crystal & symmetry & case & theory & remark & result & experiment \\
\hline
decomposition of CHNH$_{2}$* into CHNH* and H* over Ni/Si-terminated NiSi(010) (lattice constants ordered b < a < c) & - & - & optB88-vdW//rev-vdW-DF2 & not checked against measurements & ΔE$_{rxn}$ (species adsorbed separately) -0.19 eV & - \\
IrCp adsorbed on Ir(111) precovered with 5.8 O per nm² & - & surface cell area 1.03 nm² & rev-vdW-DF2 & - & nearest-neighbour distance from adsorbate Ir to surface Ir 2.53 Å; longest iridium-carbon bond length in the adsorbate 2.22 Å; C–C bond length in the adsorbate 1.44 Å & - \\
TiN (100), bare & - & Mo(C6H6)2 adsorbed on a full inhibitor layer of acetylacetone (enol) (bound by Hacac → C5H7O2* + ½ H2; 3.4 per nm²), 1.78 nm² supercell & optB88-vdW//r2SCAN+rVV10 & not checked against measurements; a structure isn't fully relaxed; its electronic state is in doubt & molecular adsorption energy, E(surface + molecule) − E(surface) − E(molecule) -0.74 eV & - \\
α-cristobalite SiO$_{2}$(101) surface with a single-silanol density of 4.9 nm⁻² & - & reaction O-Zr(NMe2)3* + H → O-Zr(NMe2)2* + HNMe2 (ligand's removal by a hydrogen atom; following O-H* + Zr(NMe2)4 → O-Zr(NMe2)3* + HNMe2; the grafted Zr is bonded to one O and one OH of the surface), 1.63 nm² surface cell & RPBE//r2SCAN+rVV10 & not checked against measurements; an electron probably moves on adsorption; the surface has already gained unpaired spins & E$_{ads}$ before reaction (negative = bound) -0.74 eV & - \\
gas-phase reaction SiH2Br2 + HF → SiH2FBr + HBr & - & - & ωB97M(2)//PBE0-D3(BJ) & - & ΔH(298 K) of reaction -45.3 kJ mol⁻¹ & - \\
BPSG dielectric containing three boron and two phosphorus atoms per 14 silicon atoms (represented by Si$_{28}$B$_{6}$P$_{4}$O$_{75}$) & - & reaction Si-O + H2O → Si-OH + H-O of one molecule with one Si-O bond, at one 1.66 Å bond picked for a low transition state, with the attacked Si bonded to 4 O, and the leaving O to 1 P and 1 Si at an angle of 123° to the bond, before the molecule comes & r2SCAN+rVV10 & the glass is a bond-switching model & net atomic charge on the attacked Si (Bader) 3.26 e; AIM charge on the departing oxygen atom -1.59 e & - \\
substrate-free HfO$_{2}$ film 5 cation layers thick, cut parallel to the ($\bar{1}$11) plane of the monoclinic P21/c crystal & - & both in-plane lattice parameters strained by -3%, bare faces & one-shot HSE06 on r2SCAN+rVV10 orbitals and geometries & this method missed its lab check; the k-mesh can miss a band edge & ionisation potential from the bulk valence band maximum averaged over the two faces 8.40 eV & - \\
β-Si$_{3}$N$_{4}$ & - & Ti$_\text{Si}$, charge 0, atom: N with 3 Si at 1.75 Å, 3.0 Å from the defect & HSE06 ΔSCF on r2SCAN geometries & such values missed their lab check & N 1s core-level shift relative to the same site in the perfect crystal 0.17 eV; N 1s XPS chemical shift vs. the mean of all nitrogen sites in the defect-free crystal 0.27 eV & - \\
SiMe3(OH) adsorbed on hydroxylated α-Al2O3(0001), with 15.3 bridging OH per nm² & - & coverage 0.73 per nm², intact & r2SCAN+rVV10 & - & shortest hydrogen bond (O-H···O), adsorbate H to acceptor 1.58 Å; largest adsorption-induced change in O-H bond length 0.047 Å & - \\
gas-phase dissociative ionization e⁻ + AlMe2(iBu) → AlMe2⁺ + iBu + 2 e⁻ & - & - & r2SCAN-D4//ωB97X-D3(BJ) & not checked against measurements & thermodynamic threshold (T = 0 K) 9.32 eV & - \\
4H-SiC(0001), with one OH on each top Si atom & - & surface O atom (bonded to Si, and to Zr of the adsorbate; 0.1 Å above the adsorbate-free surface's top heavy atom) beside reacted Zr(NMe2)4 (turned into C8H26N4Zr (with H2 from the slab, on O)), coverage 1.02 per nm² & r2SCAN ΔSCF on r2SCAN+rVV10 geometries & its lab check passed, but had no case like this; an idealized termination; other products may be lower & O 1s XPS binding energy referred to the vacuum level of the surface before adsorption and calibrated to a single measured peak 535.01 eV & - \\
NH$_{3}$ adsorbed on Pt(111) & - & surface cell area 1.29 nm² & harmonic free energies on rev-vdW-DF2 & rough, and ignores reactions & equilibrium coverage at 200 °C and 10 Pa NH$_{3}$ 0.8 per nm²; equilibrium coverage at 300 °C and 10 Pa NH$_{3}$ 0.0 per nm²; equilibrium coverage at 400 °C and 10 Pa NH$_{3}$ 0.0 per nm² & - \\
a-In-Ga-O (cation ratio In:Ga = 1:2) & - & O atom (neighbours Ga at 1.86 Å (which has 5 O), Ga at 1.90 Å (5 O), In at 2.12 Å (4 O); 3.18 Å from the defect) at an O vacancy (charge +1; the missing O was bonded to 1 In and 3 Ga; nearest metals In at 2.0 Å, Ga at 2.1 Å, Ga at 2.2 Å, Ga at 2.4 Å and Ga at 3.1 Å) & r²SCAN & not checked against measurements; a learned potential made the glass; this form is never the stable one in HSE06 & isotropic ¹⁷O hyperfine constant a$_{iso}$ -86.0 MHz; ¹⁷O HFC tensor principal value of least magnitude -74.0 MHz; intermediate-magnitude principal component of the oxygen-17 hyperfine interaction -74.0 MHz; largest-magnitude principal value of the ¹⁷O hyperfine tensor -110 MHz & - \\
GaMe3 adsorbed on hydroxylated β-Ga2O3(010), with 5.8 terminal OH and 5.8 bridging OH per nm² & - & non-dissociative adsorption, θ = 0.73 nm⁻² & ωB97M-V//r2SCAN+rVV10 & not checked against measurements & energy of adsorption, negative when adsorption is favorable -1.08 eV & - \\
gas-phase reaction SiCl3(CH2CH2CH3) + Si(NH2)4 → SiCl2(NH2)(CH2CH2CH3) + SiCl(NH2)3 & - & second reactant: a molecular model of an amino group; surface modeled: silicon nitride & transition-state theory with Eckart tunneling on ωB97M-V//ωB97X-D3(BJ) & not checked against measurements; part of the path wasn't followed, so the barrier may be higher; another path may be far faster & base-10 logarithm of the high-pressure-limit probability of reaction per collision at 100 °C -15.6; base-10 logarithm of the high-pressure-limit probability of reaction per collision at 200 °C -13.7; base-10 logarithm of the high-pressure-limit probability of reaction per collision at 300 °C -12.5; base-10 logarithm of the high-pressure-limit probability of reaction per collision at 400 °C -11.6 & - \\
bare Co(0001) surface & - & Cl atom (in Cl2MoO; bonded to Mo, and to Co of the surface) of reacted MoOCl4 (split into Cl2MoO (on Co) and 2 × Cl (on Co)), 1.19 nm⁻² coverage & r2SCAN ΔSCF on r2SCAN+rVV10 geometries & not checked against measurements; other products may be lower & Cl 2p3/2 binding energy shift relative to Cl bonded to Mo in gas-phase MoOCl$_{4}$ (work function of the adsorbate-free surface added) -2.09 eV; Cl 2p3/2 BE shift, initial-state part (adsorbate-free surface WF added, reference: Cl bonded to Mo in gas-phase MoOCl$_{4}$) 0.26 eV; final-state relaxation contribution to the Cl 2p3/2 chemical shift from chlorine bonded to molybdenum in the free MoOCl$_{4}$ molecule, vacuum-referenced by adding the adsorbate-free surface's work function -2.35 eV & - \\
H⁻ + HSCH⁺ ion-pair channel of gas-phase CH$_{2}$SH under electron impact & - & parent molecule: sulfanylmethyl radical & PBE0-D3(BJ)//ωB97X-D3(BJ) & not checked against measurements & thermodynamic threshold (T = 0 K) 11.82 eV & - \\
2H-AlN & - & C$_\text{i}$, charge +1, spin 1/2, about Cs symmetry, nucleus: Al with 4 N at 1.86 to 1.90 Å, 4.46 Å from the atom with the most spin, mean of 2 alike & PBEsol on HSE06 geometries & the sign means little, as η is near 1 & e²qQ/h of ²⁷Al -2.45 MHz & - \\
gaseous 1-isopropylcyclopentadiene (iPrCpH) & - & C atom (bonded to 2 H and 2 C), free gas-phase molecule & r2SCAN on r2SCAN+rVV10 geometries & - & Q$_{Bader}$ of C (ground state) -0.06 e; QTAIM charge of C in the presence of the core hole, including the hole's charge -1.15 e & - \\
a-In-Zn-O (cation ratio In:Zn = 1:3) & - & Zn atom (bonded to 4 O; 3.60 Å from the defect) at an O vacancy holding one H (charge +1; as H on metal; the missing O was bonded to 2 In and 1 Zn; nearest metals Zn at 1.8 Å, In at 2.1 Å, Zn at 2.7 Å, In at 2.7 Å and Zn at 2.9 Å) & LAK on r2SCAN geometries & such values missed their lab check; a learned potential made the glass; includes a lasting rearrangement of the glass & ⁶⁷Zn quadrupole coupling C_Q (eQV_zz/h) -14.6 MHz & - \\
bare Ru(0001) & - & reaction C5H7O2* + H2 → Hacac + H* at a full inhibitor layer of acetylacetone (enol) (bound by Hacac → C5H7O2* + ½ H2; 2.5 per nm²), 1.57 nm² cell, gas at 10 Pa & transition-state theory on r2SCAN+rVV10 & this method missed its lab check on layers' densities and losses; the adsorbed molecule has a nearly broken bond; the loss may only thin the layer; with estimated vibrations & log10 of the site-normalised net rate (s⁻¹) at 150 °C, parallel reactions not considered -11.5; log10 of the site-normalised net rate (s⁻¹) at 250 °C, parallel reactions not considered -7.3; log10 of the site-normalised net rate (s⁻¹) at 350 °C, parallel reactions not considered -4.5; log10 of the site-normalised net rate (s⁻¹) at 450 °C, parallel reactions not considered -2.5 & - \\
hydroxylated monoclinic ZrO2(-111), with 4.5 bridging OH per nm² & - & HfCl4 adsorbed on a full inhibitor layer of aniline (bound by aniline + OH* → C6H6N* + H2O; 2.3 per nm²), less one molecule per cell,, 1.33 nm² cell, gas at 10 Pa & transition-state theory on ωB97M-V//r2SCAN+rVV10 & not checked against measurements; with estimated vibrations & base-10 logarithm of the equilibrium fractional coverage of the intact adsorbate at 250 °C, without reactions 0.0 & - \\
Cu (111) surface & Fm$\bar{3}$m & assuming the surface does not reconstruct & GGA-PBEsol & not checked against measurements & surface formation energy 1.61 J/m^2 & Cu (Fm-3m): mean surface energy = 1.72 J/m² (polycrystal) \\
amorphous SiOCN with 11 at.% H (Si$_{40}$O$_{40}$N$_{18}$C$_{10}$H$_{14}$ model) & - & one H2 molecule, bottleneck in one amorphous cell, ringed by 11 Si, 5 N and 6 O atoms, centred 1.84 Å from the closest atom of the unperturbed matrix, shortest contact d(H–H) = 1.86 Å & PBE0-D3(BJ) on r2SCAN+rVV10 geometries & not checked against measurements; the glass is a bond-switching model; one of the path's saddles is unconfirmed, so the barrier may be too low & overall permeation barrier along the optimal minimum-energy path (MEP) through the glass, referenced to the isolated gas species -0.05 eV; overall diffusion barrier along the optimal minimum-energy path (MEP) through the glass, referenced to the lowest-energy site 0.10 eV & - \\